- CuGePS(11-20) slab (R3m, no. 160), 3.7 Å slab: DFT (PBEsol) electron affinity 4.2 eV
- Zr6GaAl (P-6m2): DFT (r2SCAN) N(E) within ~0.4 eV of E<sub>F</sub> 0.813 states/eV per atom
- Ga6AsP5 (R3): MS2 atomic volume 21 Å^3/atom
- Ba<sub>5</sub>Bi<sub>3</sub>O (Fmmm, no. 69), neutral missing O atom, relative to the pure elements, supercell of 36 atoms: DFT (PBEsol) formation energy 4.8 eV
- Pb<sub>2</sub>RuBiO<sub>6</sub>, (001) thin film, film thickness ~8 Å, plane indexed on the ordered lattice, Sr replacing the outermost Pb atoms: DFT (PBEsol) total magnetic moment per atom 0.3 μB/atom
- Ba<sub>2</sub>Sr<sub>2</sub>PdAu<sub>3</sub> (Pmm2, no. 25): MACE-MPA-0 (machine-learned potential) enthalpy of mixing ΔH<sub>mix</sub> from the Pmm2 end members Sr<sub>4</sub>PdAu<sub>3</sub> and Ba<sub>4</sub>PdAu<sub>3</sub> 7.028 meV per atom
- TiIrPdCu (F-43m, no. 216): optPBE-vdW N(E) within ~0.4 eV of E<sub>F</sub> 0.396 states/eV per atom
- CaZnPtGe<sub>2</sub>(1 0 0) slab (I-4m2, no. 119), 6.2 Å slab: DFT (PBEsol) (remark: doubtful) N(E) within ~0.2 eV of E<sub>F</sub> 0.425 states/eV per atom
- TiNiSi(10-10) slab (P-62m, no. 189), 20.9 Å slab: DFT (r2SCAN) E<sub>vac</sub> − E<sub>F</sub> 3.6 eV
- Ta5Ru6Pt (Immm), (001) surface, 12.7 Å film: hybrid DFT (HSE06) theoretical band gap 0.0 eV
- YFeF<sub>6</sub>(1 0 0) slab (C2/m, no. 12), 13.1 Å slab: HISS electron affinity 6.9 eV
- ordered GeS<sub>0.25</sub>Se<sub>0.5</sub>Te<sub>0.25</sub>, substitutional Br impurity at the Se site (site 1 of 2) in a sheet, 1 of 8 replaced: DFT (PBEsol) unit-cell parameter a 3.881 angstrom, unit cell dimension b 8.435 angstrom, thickness t measured between outermost atomic centres 4.004 angstrom, average nearest-neighbor distance at the 3-coordinate dopant site 2.814 angstrom, change in the in-plane area per atom 0.324 %
- FrSnTe<sub>3</sub> (P-1, no. 2): hybrid DFT (HSE06) theoretical largest energy gap near the Fermi level 1.467 eV, theoretical energy of the lowest unoccupied state relative to the highest occupied state 1.467 eV
- Sc2CuAl (P4/mmm), neutral Al vacancy, 32-atom cell: DFT (r2SCAN) N(E) within ~0.4 eV of E<sub>F</sub> 0.719 states/eV per atom
- Sr4AuN2I (R-3m), Te substituting for I, 1 in 4: hybrid DFT (HSE06) (remark: doubtful: it includes the strain energy of another functional's geometry) substitution energy 1.9 eV
- BaZnOS (barium zinc oxysulfide) (Pca2<sub>1</sub>, no. 29), (1 1 0)-oriented surface, 10.2 Å slab: DFT (r2SCAN) ionisation energy 4.3 eV